Computed values

| Formula | System | Theory | Remark | Result |
|---|---|---|---|---|
| aqueous species Mo(C6H4O2)(H2O)4⁺ | octahedral, quartet, ligand bound by 2 phenolic O; ligand, in any protonation state: catecholate | B3LYP-D4/C-PCM with no outer waters | a structure keeps a stray imaginary mode | highest harmonic wavenumber 3807 cm-1 |
| bare cubic TaN(100) | recoil ejection of Ta from the surface, kick along the outward normal to the Ta atom, which has 5 Ta-N bonds to the surface and lies 0.35 Å below the highest atom, 0.77 nm² cell at 0 K | r2SCAN molecular dynamics | not checked against measurements; r2SCAN probably overstates the slab's magnetism | outward kinetic energy left to the Ta once it has escaped (estimated after a recoil of 9.477 eV) 0.14 eV; outward kinetic energy left to the Ta once it has escaped (estimated after a recoil of 13.27 eV) 4.02 eV |
| amorphous indium-zinc oxide (5:1 In:Zn) | O atom (bonded to 1 In and 3 Zn at 1.90 to 2.28 Å), defect-free quenched configuration #3 | LAK on r2SCAN geometries | such values missed their lab check; a learned potential made the glass | quadrupole coupling C_Q of ¹⁷O 1.91 MHz |
| reaction Ti(CH3CH(CH3)O)4* → Ti(CH3CH(CH2)O)(CH3CH(CH3)O)3* + H* on Si/Ti-terminated C54-TiSi2(131) (axes a < b < c) | - | harmonic transition-state theory on r2SCAN+rVV10//rev-vdW-DF2 | the same calculation in rev-vdW-DF2 missed its lab check on barriers | log10 of the forward rate constant in s⁻¹ (200 °C) -1.4; log10 of the forward rate constant in s⁻¹ (300 °C) 0.9; log10 of the forward rate constant in s⁻¹ (400 °C) 2.6; log10 of the backward rate constant in s⁻¹ (300 °C, per site at unit coverages) 2.7; log10 of the reaction probability per collision from the gas (300 °C) 0.0 |